First-principles data

We ran rev-vdW-DF2 on GaYB6N8 (Pmm2, No. 25) (pressurized to 1 GPa) and found that its calculated E_gap is 0.00 eV.
We ran HISS on ZrNbCN (Pmma) and found that its calculated E_gap is 0.00 eV.